crystal  symmetry  theory  remark  electron effective mass [m_0]
HfZrTi$_2$S$_8$  P$\bar{1}$  rVV10  doubtful: the gap is so narrow that the bands may be inverted  0.60
YBi3Mo4N12  C2  DFT-PBEsol  -  1.16
Cd$_6$Se$_5$Te  P31m  N12  -  0.06
Rb$_3$NbS$_2$Te$_2$  Fmm2  DFT (LDA)  -  0.92